Calculated properties

According to DFT-r2SCAN, Ag3CoTi4 in P4/mmm has a bulk modulus of 121 GPa.

According to TPSS, HgIn4P4Se in R3m has a mean electron effective mass of 0.04 m_e.

According to DFT-r2SCAN, h-O3W in P6/mmm (-1% isotropic strain within the (11-20) plane) has an energy relative to the unstrained cell of 5.356 meV/atom and a mean in-plane stress, positive in tension of -5.428 GPa.

According to DFT-HSE06, CGe in P3m1 (at p = 6 GPa) has a change in volume of -2.837 %.

According to DFT-HSE06, Y2Ag in P-62m has a density of states within about 0.2 eV of the Fermi level of 0.485 states/eV per atom.

At the DFT-PBEsol level, Mg3Se4Te2Zn3 in P3m1 shows a hole mass (harmonic mean over directions) of 0.417 m_e, a shear modulus (Hill average) of 17.68 GPa, a Young's modulus (Hill average) of 47.44 GPa, an elastic constant C11 of 79.01 GPa and an elastic constant C12 of 36.32 GPa.

At the DFT-PBEsol level, Fe2O6PbZr in R32 shows a density of states within about 0.2 eV of the Fermi level of 0.463 states/eV per atom, a spin polarisation near the Fermi level of -74.88 % and a largest spin moment on one atom of 2.383 μB.

According to r2SCAN+rVV10, AuIn4LiSr2 in Amm2 has a computed band gap of 0.00 eV.

According to MACE-MPA-0 (machine-learned potential), Fe5In in Cmmm has a shear modulus (Hill average) of 66.92 GPa, a Young's modulus (Hill average) of 174.9 GPa, a Poisson's ratio (Hill average) of 0.307, a longitudinal speed of sound in a polycrystal of 5.413 km/s, a transverse speed of sound in a polycrystal of 2.857 km/s and an elastic Debye temperature of 401.4 K.

At the EV93 level, AlCo3IrTi3 in C2221 shows a net magnetic moment of 0.37 μB/atom.

According to PET-OMat-S (machine-learned potential), Al3AsPSb in P3m1 has a bulk modulus of 62 GPa.

At the EAM (force field) level, CoNi8Pt2 in C2/m ((010)-plane biaxial strain: +1%, cell clamped out of plane) shows an energy relative to the unstrained cell of 2.772 meV/atom and a mean in-plane stress, positive in tension of 3.825 GPa.